DFT results

## γ''-NbNi3 (I4/mmm), compare: structure
RPBE against the same structure results
energy in RPBE above the lower structure in its try's report: 7 meV per atom

## monoclinic RbB2F7 (#8)
hybrid DFT (HSE06) results
theoretical least direct gap: 10.37 eV

## tetragonal YCoGa5 (#123)
r²SCAN, for the best-conducting or the mean polarisation results
remark: above a zero of ε1 at 1.43 eV that is too damped to count
energy of the lowest plasmon for the best-conducting or the mean polarisation: 14.85 eV

## rhombohedral SrPbO3 (#161)
DFT (r2SCAN) results
electronic permittivity: 5.74
lowest optical vibration at Γ: 102 cm⁻¹
highest vibration at Γ, with the longitudinal shift: 616 cm⁻¹
lowest polar vibration: 102 cm⁻¹
static birefringence: 1.38

## Tc2RuC (P63/mmc)
DFT (r2SCAN) results
volume: 11.9 Å³ per atom

## orthorhombic Li4Ca3Si4 (#71)
r²SCAN+rVV10 results
density: 1.96 g/cm³
energy above competing phases: 106 meV/atom
cohesive energy: 3.29 eV/atom
states at Fermi level: 0.67 per eV per atom

## CaRuSi (P4/nmm)
r²SCAN+rVV10 results
volume: 19.8 Å³ per atom

## PdSi3As4 (I-42m)
r²SCAN+rVV10 results
volume: 21.1 Å³ per atom

## cubic Fe2VSi (#225)
DFT (r2SCAN) results
net magnetic moment: 0.00 μB per atom

## trigonal Rb2Cd3 (#147)
r²SCAN+rVV10 results
formation energy: -0.01 eV per atom

## TlPb2BiTe4 (Cmmm)
r²SCAN+rVV10 results
net magnetic moment: 0.00 μB per atom

## NaSc2CF2 (P-3m1)
DFT (r2SCAN) results
volume: 12.9 Å³ per atom

## monoclinic BaSrYH7 (#8)
r²SCAN+rVV10, averaged at 300 K results
mean hole mass: 0.34 mₑ

## triclinic LiCu5Be(BF4)F12 (#2)
r²SCAN+rVV10 results
shear modulus: 26 GPa
Young's modulus: 69 GPa

## triclinic C5H4O3N4 (#1)
HSE06+D3 results
formation energy: -0.51 eV per atom

## CsSrAs (Pnma)
a calculation of effective masses (r²SCAN on HSE06+D3's structure, without spin-orbit coupling) results
mean hole mass: 3.03 mₑ
density-of-states mass of the electrons: 0.50 mₑ
electron mass in the lightest direction: 0.42 mₑ
electron mass in the heaviest direction: 0.60 mₑ
electrons' distance to the next band at their edge: 0.31 eV
density-of-states mass of the holes: 7.54 mₑ

## orthorhombic AgSbS2 (#43)
r²SCAN+rVV10, averaged at 300 K results
mean hole mass: 0.23 mₑ

## Ti2PbC (P63/mmc)
DFT (r2SCAN) results
formation energy: -0.68 eV per atom

## orthorhombic Sr3Al2Si2 (#71)
DFT (r2SCAN) results
phonon-limited resistivity at 300 K along the best direction: 32.46 μΩ cm

## tetragonal Ru2GaAl2 (#139)
DFT (r2SCAN) results
phonon-limited resistivity at 300 K along the best direction in r2SCAN: 7.45 μΩ cm
ratio of the highest to the lowest resistivity by direction in r2SCAN: 4.98
phonon-limited resistivity at 77 K by Ziman's formula in r2SCAN: 1.32 μΩ cm
rise of the phonon-limited resistivity with temperature at 300 K in r2SCAN: 0.381 % per K
Drude lifetime of the electrons at 300 K: 26.0 fs
plasma energy in r2SCAN: 4.30 eV

## InAlTe3 (Cc)
hybrid DFT (HSE06) results
theoretical least direct gap: 1.81 eV
theoretical band gap with spin-orbit coupling: 1.43 eV

## Tl4BaI6 (C2/m)
r²SCAN+rVV10 results
density: 5.71 g/cm³
cohesive energy: 2.90 eV/atom

## tetragonal LiNi2CrO4 (#139)
r²SCAN+U results
formation energy: -1.79 eV per atom

## Ra2MgF6 (P-3m1)
DFT (r2SCAN) results
static dielectric constant: 11.5